alpha-Al2O3 in R-3c, interstitial N, charge +2, spin 1/2, about C1 symmetry, nucleus: Al with 6 O at 1.84 to 2.03 Å, 2.6 Å from the atom with the most spin / DD-PBE0 on HSE06 geometries (remark: a lower, rearranged state exists; the isotropic part lacks core polarization) / isotropic ²⁷Al hyperfine coupling a: 16.8 MHz / axial ²⁷Al hyperfine coupling b (A∥ = a + 2b): 1.72 MHz
AlN, point defect N_{Al}, charge -3, spin 1/2, about C1 symmetry, nucleus: Al with 4 N at 1.81 to 1.90 Å, 2.33 Å from the atom with the most spin / DD-PBE0 on HSE06 geometries (remark: the isotropic part lacks core polarization) / isotropic ²⁷Al hyperfine coupling a: 4.99 MHz / axial ²⁷Al hyperfine coupling b (A∥ = a + 2b): 2.13 MHz